Simulation summary

With SCAN, we obtain for FrK₂NbO₄ in I4̄2m (remark: doubtful: it includes the strain energy of another functional's geometry) a formation energy per atom of -2.34 eV per atom.

Calculations on Rh₄PdSi₂ in R3̄m with AM05 (remark: doubtful: it includes the strain energy of another functional's geometry) yield a formation energy per atom of -0.52 eV per atom.

With BEEF-vdW, we obtain for RuCu₂Al₃ in P3̄m1 a formation energy per atom of -0.39 eV per atom.

With r2SCAN, we obtain for Pt₄SiGe₃ in Pmm2 a formation energy per atom of 0.35 eV per atom.